{"compound": "InGaZnO₄ (amorphous, low density, 5.53 g/cm³)", "system": "Ga atom (neighbours O at 1.85, 1.87, 1.87 and 1.88 Å; nearest metal In at 2.93 Å; 3.9 Å from the defect) at an O vacancy holding two H (charge +1; as two H on metals; the missing O was bonded to 1 Ga and 2 Zn; nearest metals Zn at 1.8 Å, Ga at 2.2 Å, Zn at 2.5 Å, Zn at 3.3 Å and Ga at 3.7 Å)", "method": "DFT-r2SCAN", "remark": "a learned potential made the glass; the structure isn't a minimum in HSE06; this method's Ga and In couplings were 30 to 70% too small in two measured radicals; the isotropic part lacks core polarization; this form is never the stable one in HSE06", "isotropic ⁶⁹Ga hyperfine coupling [MHz]": -27.1, "principal ⁶⁹Ga hyperfine value (smallest in size) [MHz]": -25.8, "principal ⁶⁹Ga hyperfine value (middle in size) [MHz]": -27.5, "principal ⁶⁹Ga hyperfine value (largest in size) [MHz]": -28.1}
{"compound": "non-crystalline Ga₂O₃", "system": "Ga atom (neighbours O at 1.83, 1.85, 1.92 and 1.97 Å; nearest metal Ga at 2.85 Å; 4.82 Å from the defect) at an O vacancy holding one H (charge 0; as H on metal; the missing O was bonded to 3 Ga; nearest metals Ga at 1.9 Å, Ga at 2.0 Å, Ga at 2.4 Å, Ga at 3.4 Å and Ga at 3.6 Å)", "method": "LAK on r2SCAN geometries", "remark": "not checked against measurements; a learned potential made the glass; it may ionize in a larger cell; the isotropic part lacks core polarization; this form is never the stable one in HSE06", "isotropic ⁶⁹Ga hyperfine coupling [MHz]": 377, "principal ⁶⁹Ga hyperfine value (smallest in size) [MHz]": 372, "principal ⁶⁹Ga hyperfine value (middle in size) [MHz]": 373, "principal ⁶⁹Ga hyperfine value (largest in size) [MHz]": 386}